Calculations on a C atom (in C9H21O3Ti; bonded to H, O and 2 C; one of 3 alike) of the adsorbed product of the step Ti(OiPr)4 → Ti(OiPr)3* + OiPr* on pristine (-111) facet of m-HfO2 (adsorbed at a surface density of 0.76 × 10¹⁴ per cm²) with r²SCAN ΔSCF on r²SCAN+rVV10 geometries (remark: its lab check passed, but had no case like this; the product may have lower forms) yield a binding energy Eb of the carbon 1s level with respect to the vacuum level of the surface without adsorbates (calibrated to one measured line) of 291.77 eV.
With PBEsol ΔSCF on r²SCAN+rVV10 geometries, we obtain for a C atom (in C4H10AlO; bonded to 3 H and Al) of the adsorbed product of the step O-H* + AlMe2(OiPr) → O-AlMe(OiPr)* + CH4 on hydroxylated anatase TiO2(001), with 4.7 terminal OH per nm² (coverage 0.78 per nm²) (remark: its lab check passed, but had no case like this; the real surface's full reconstruction is left out; the product may have lower forms) a binding energy Eb of the carbon 1s level with respect to the vacuum level of the surface without adsorbates (calibrated to one measured line) of 288.71 eV.